r²SCAN run on LaYAl2O6 [P21/m, #11] finished: E_f = -3.60 eV/atom
r²SCAN run on TaNbO5 [Pnma, #62] finished: net magnetization = 0.00 Bohr magnetons per atom